DFT results

Formula; Space group; Theory; Result
ZnBe4Se5; R3m; r2SCAN+rVV10; V/N 18.1 Å3/atom
BaLa2ZnS5; I4/mcm; DFT (r2SCAN); magnetic moment 0.00 Bohr magnetons per atom
AgInP4S6(0001) surface; P3; DFT (r2SCAN); E_surf 0.02 J/m²
CoAsTe; Pbca; r2SCAN+rVV10; B_0 117 GPa